Calculations on cubic barium stannate with Boltzmann equation in r²SCAN+rVV10 yield a share of the lattice thermal conductivity that is tunnelling between modes at 300 K by the Boltzmann equation in r2SCAN of 3.38 %, a ratio of the best direction's lattice thermal conductivity to the worst's at 300 K by the Boltzmann equation in r2SCAN of 1.00, a lattice thermal conductivity in its worst direction at 300 K by the Boltzmann equation in r2SCAN of 9.09 W/(m K), a mean width of the phonons, as a share of their frequency, at 300 K by the Boltzmann equation in r2SCAN of 2.16 % and a mean lattice thermal conductivity at 300 K by the Boltzmann equation in r2SCAN of 9.09 W/(m K). In the lab, it shows a thermal conductivity of 9.7 W/(m K) (cubic, ceramic, 298 K). With Boltzmann equation in r²SCAN, we obtain for orthorhombic MgGeN2 in Pna21 a share of the lattice thermal conductivity that is tunnelling between modes at 300 K by the Boltzmann equation in r2SCAN of 0.40 %, a ratio of the lattice thermal conductivity in r2SCAN at 300 K in the best direction to that in the worst of 1.08, a lattice thermal conductivity in r2SCAN at 300 K in the worst direction of 62.58 W/(m K), a mean width of the phonons, as a share of their frequency, in r2SCAN at 300 K of 0.4 % and a mean lattice thermal conductivity at 300 K by the Boltzmann equation in r2SCAN of 65.40 W/(m K).